{"formula": "M-phase (P21/c) Hf0.5Zr0.5O2 (111) film with 8 layers of metal ions and vacuum on both sides", "case": "alternate-plane Hf/Zr ordering, with in-plane lattice relaxation, areas of the bulk-truncated slab, bare surfaces", "xc": "r²SCAN+rVV10", "remark": "the same calculation in HSE06 missed its lab check; the k-mesh can miss a band edge", "bulk-referenced ionization potential on the side with the higher vacuum level [eV]": 7.32, "IP (bulk VBM, lower-vacuum-level side) [eV]": 7.28}
{"formula": "Si-Si cleavage by aqueous HF/HCl in silicon modeled as the Si(OH)3-SiH3 cluster", "case": "microsolvated by 3 additional H2O, c(preassociated etchant) = 1 mol/L, associative path", "xc": "ωB97M-V/SMD//B3LYP-D4", "remark": "this method missed its lab check", "gas-phase electronic energy term in the Gibbs free energy barrier ΔG‡ at 25 °C [kJ/mol]": 46.6, "continuum solvation contribution to the Gibbs energy of activation at 25 °C [kJ/mol]": -28.6, "ΔZPVE term in ΔG‡ (25 °C) [kJ/mol]": 17.6, "thermal enthalpy part of the Gibbs energy barrier at 25 °C [kJ/mol]": -0.9, "−TΔS contribution to ΔG‡ at 25 °C [kJ/mol]": 54.8}
{"formula": "SrSnO3 perovskite", "case": "(111) film biaxially strained by -2%, P21/c structure, pseudo-cubic cell with a ≤ b ≤ c, single domain, clamped at constant strain, 0 K", "xc": "LDA", "remark": "not checked against measurements", "ΔD/(ε_0 ΔE) normal to the film between E = ±1 MV/cm": 15.7, "through-thickness polarization induced by a 1 MV/cm field [μC cm⁻²]": 1.30, "ESD (1 MV/cm, field normal to film) [J/cm³]": 0.65}
{"formula": "amorphous In-Ga-Zn oxide (In:Ga:Zn = 3:1:2)", "case": "96 O atoms, defect-free, quenched sample 1", "xc": "r²SCAN", "remark": "not checked against measurements; a learned potential made the glass", "width (standard deviation) of the distribution of initial-state 1s shifts over oxygen atoms [eV]": 0.34, "lowest initial-state O 1s core-level shift (CLS) with respect to the mean binding energy [eV]": -0.74, "largest positive deviation of the initial-state O 1s core-electron binding energy (CEBE) from its mean over the atoms [eV]": 0.81}
{"formula": "bare Cu(111) against amorphous Si3N4 having 4.3 NH2 and 4.3 NH sites per nm²", "case": "initial uptake of tetrakis(tert-butoxo)hafnium after the inhibitor pyridine (100 Pa; a full layer wherever it stays), partial pressure of the precursor: 10 Pa", "xc": "transition-state theory on r²SCAN+rVV10 (no better than guessing on published processes)", "remark": "this method missed its lab check on sticking probabilities; first steps on ideal surfaces, not a film's selectivity; one patch of a glass that a learned potential made; the slab has a lower form; this approach missed its lab check on selectivity; uptake on Cu(111) is rough", "orders of magnitude by which uptake on Cu(111) is faster than on Si3N4 at 150 °C": -36.1, "orders of magnitude by which uptake on Cu(111) is faster than on Si3N4 at 250 °C": -29.7}
{"formula": "gaseous W(OH)2", "case": "name: dihydroxotungsten", "xc": "ωB97M-V//ωB97X-D3(BJ)", "remark": "a ground state's spin is unsure", "change in cation energy upon geometry optimization from the neutral structure [eV]": -0.05}
{"formula": "cleavage of the Ge–H bond in GeF3-H by aqueous HF", "case": "explicit solvation by 3 further H2O, 1 mol dm⁻³ etchant, by an associative mechanism", "xc": "ωB97M-V/C-PCM//B3LYP-D4", "remark": "this method missed its lab check; the change with temperature is unreliable; ωB97M-V's barriers for Ge and SiGe are far above those from measured etch rates", "decadic logarithm of the Eyring–Polanyi rate per bond in s⁻¹ at 80 °C with etchant at 1 mol dm⁻³": -0.9}
{"formula": "bare tungsten(110)", "case": "(ethylcyclopentadienyl)(pyrrolyl)ruthenium adsorbed, A = 1.13 nm² per cell", "xc": "rev-vdW-DF2//r²SCAN+rVV10", "remark": "this method missed its lab check on desorption; crowded by its periodic images; the adsorbed molecule has a nearly broken bond", "molecular ΔE_ads (negative for binding) [eV]": -4.99}